{"formula": "CoAl2TeO8", "sg": "Cmmm, #65", "xc": "r²SCAN", "volume [Å³/atom]": 9.4}
{"formula": "CaLaRh2Sn4", "sg": "P-1", "xc": "r²SCAN", "volume [Å³/atom]": 23.1}
{"formula": "WMoSe2Te2", "sg": "C2/m", "xc": "HSE06+D3", "volume [Å³/atom]": 22.4}
{"formula": "Ta5V4Mo", "sg": "Cm, #8", "xc": "HSE06", "volume [Å³/atom]": 15.8}